Within HSE06, C on O's site next to Y on Zr's site in monoclinic ZrO2 (P21/c) (charge 0, spin 1/2, on the O site with 3 Zr at a mean 2.09 Å, about C1 symmetry, nucleus: Zr with 7 O at 2.07 to 2.26 Å, 3.12 Å from the atom with the most spin) is found to have a ⁹¹Zr quadrupole coupling constant C_Q of -40.3 MHz, an EFG asymmetry parameter η of 0.33, a net unpaired spin inside the atomic Voronoi polyhedron of 0.008 electrons, a s contribution to the site's PAW-sphere spin magnetisation of 0.002 electrons and a N_d↑ − N_d↓ in the atom's PAW sphere of 0.006 electrons.